DFT results

RaNiSi [Pnma] by DFT (r2SCAN) -> computed electronic band gap 0.00 eV